crystal	system	theory	unit-cell edge length a [Å]	b [Å]	nearest-neighbor distance averaged over all atoms [Å]	thickness excluding van der Waals radii [Å]	minimum distance from S to its nearest neighbors [Å]	distance from S to its farthest first-shell neighbor [Å]
CoNbS4	atomically thin sheet, +1.5% uniaxial strain along the shortest lattice vector	PBE	3.416	5.365	2.333	3.048	2.314	2.469